| crystal | symmetry | case | method | remark | common logarithm of the vacancy content per matrix atom that puts half of the C in C–vacancy complexes at 100 °C | common logarithm of the vacancy content per matrix atom that puts half of the C in C–vacancy complexes at 400 °C | common logarithm of the vacancy content per matrix atom that puts half of the C in C–vacancy complexes at 800 °C |
|---|---|---|---|---|---|---|---|
| MoP | No. 187 | carbon trapped by the molybdenum vacancy | r2SCAN+rVV10 on rescaled r2SCAN geometries | not checked against measurements | -24.2 | -13.5 | -8.5 |
| VSi2 | No. 180 | carbon trapped by the vanadium vacancy | r2SCAN+rVV10 on rescaled r2SCAN geometries | not checked against measurements | -13.1 | -7.7 | -5.2 |
| RuTi | No. 221 | carbon trapped by the ruthenium vacancy | r2SCAN+rVV10 on rescaled r2SCAN geometries | not checked against measurements | -15.0 | -8.6 | -5.6 |
| Nb2N | P-31m | C trapped at a vacancy of N, the lowest of the inequivalent N sites | r2SCAN+rVV10 on rescaled r2SCAN geometries | not checked against measurements; the lowest interstitial has a host atom off its site, which may take a high barrier to reach; in the undisturbed crystal it would dissolve less, bind to vacancies more strongly and perhaps move faster | -27.0 | -14.8 | -9.2 |
| Au | No. 225 | C at a vacancy trap site | r²SCAN | not checked against measurements | -3.1 | -2.0 | -1.5 |
| TiB2 | No. 191 | carbon trapped by the boron vacancy | PBEsol on rescaled r2SCAN geometries | not checked against measurements | -108.1 | -59.7 | -37.3 |